DFT results

## 1T-stannic selenide [P-3m1], atomically thin sheet, 1 layer
PET-OMat-S+D3(BJ) (machine-learned potential) results
formation energy: -0.3 eV/atom

## Ta3W3B2P2 [Amm2]
TPSS results
remark: doubtful: it includes the strain energy of another functional's geometry
formation energy: -0.4 eV/atom

## ZnCd3As8 [C222]
PET-OMat-S (machine-learned potential) results
formation energy: -0.1 eV/atom

## ordered Hf0.2Zr0.8O2 [I4/m]
DFT (LDA) results
remark: doubtful: it includes the strain energy of another functional's geometry
formation energy: -3.8 eV/atom